Calculated properties

When CdZn₂TeSe₂ (Cc) is calculated with r²SCAN with spin-orbit coupling, the split-off energy of the valence edge in r2SCAN is 0.549 eV, the spin splitting at the valence edge in r2SCAN is 0.000 meV, the linear coefficient of the valence edge's spin splitting in r2SCAN is 0.08 eV Å, the share of Rashba's pattern in the valence edge's spins in r2SCAN is 46 % and the share of the valence edge's spins on one axis in r2SCAN is 100 %.